According to PBEsol ΔSCF on r²SCAN+rVV10 geometries, a surface Hf atom (bonded to 6 O, and to N of the adsorbate; 0.8 Å below the adsorbate-free surface's top heavy atom) beside intact adsorbed SiMe3(NMe2) on clean m-HfO2(-111) (adsorbate coverage of 0.76 per nm²) (remark: its lab check passed, but had no case like this; less sure for a transition metal in a compound) has a core-level Hf 4f7/2 binding-energy shift (relative to the substrate's own line) of -0.11 eV.
At the PBEsol ΔSCF on r²SCAN+rVV10 geometries level, a Hf atom (bonded to O and 11 C, and to O of the surface) of intact adsorbed Hf(MeCp)2Me(OMe) on dried amorphous SiO2, with strained, exposed Si and 1.4 free OH per nm² (coverage 0.69 per nm²) (remark: not checked against measurements; one small patch, and a learned potential made the glass; the surface is metastable, as it has a lower form; less sure for a transition metal in a compound) shows a core-level Hf 4f7/2 binding-energy shift (relative to Hf bonded to O and 11 C in gaseous Hf(MeCp)2Me(OMe)) of 0.45 eV.
At the PBEsol ΔSCF on r²SCAN+rVV10 geometries level, a Hf atom (in C6H18HfN3; bonded to 3 N, and to 3 O of the surface) of the adsorbed product of the step O-H* + Hf(NMe2)4 → O-Hf(NMe2)3* + HNMe2 on (0001)-oriented 4H-SiC with a single OH attached to every outermost silicon atom (adsorbate coverage of 1.02 per nm²) (remark: not checked against measurements; an idealized termination; the product may have lower forms; less sure for a transition metal in a compound) shows a core-level Hf 4f7/2 binding-energy shift (relative to Hf bonded to 4 N in gaseous Hf(NMe2)4) of 0.11 eV.